Sn2Si3 (space group #74) by PBEsol → ΔHf 0.14 eV/atom
wurtzite InAs (space group P63mc) by MACE-MPA-0 (machine-learned potential) → ΔHf -0.26 eV/atom; vs measured: InAs (cubic, F-43m): formation enthalpy = -0.301 eV/atom
Pb5SnSe4Te2 (space group #6) by BLYP (remark: doubtful: it includes the strain energy of another functional's geometry) → ΔHf -0.38 eV/atom
CuZrF6 (copper(II) hexafluorozirconate) (space group #87) by r²SCAN → ΔHf -3.18 eV/atom